DFT results

compound & system & theory & remark & harmonic free energy of adsorption at 10 Pa (200 °C) [eV] & harmonic free energy of adsorption at 10 Pa (300 °C) [eV] & harmonic free energy of adsorption at 10 Pa (400 °C) [eV] \\
\hline
Al(Me-amd)(C2H5)2 surface species on Al/Ru-terminated RuAl(110) & Me-amd: N,N'-dimethylacetamidinate & rev-vdW-DF2 & this method missed its lab check on binding energies & -0.64 & -0.27 & 0.09 \\
adsorbed MoOBr3 on Si-terminated Mo5Si3(110) & - & optB88-vdW//rev-vdW-DF2 & the same calculation in rev-vdW-DF2 missed its lab check on binding energies & -1.95 & -1.63 & -1.31 \\
adsorbed CH3CHNCH3 on Al-terminated NiAl(100) & - & r2SCAN+rVV10//rev-vdW-DF2 & the same calculation in rev-vdW-DF2 missed its lab check on binding energies & -1.26 & -0.98 & -0.70 \\
Al(N(CH3)2)2Cp adsorbed on Al-terminated D023-ZrAl3(110) & - & optB88-vdW//rev-vdW-DF2 & the same calculation in rev-vdW-DF2 missed its lab check on binding energies & -1.37 & -1.03 & -0.69 \\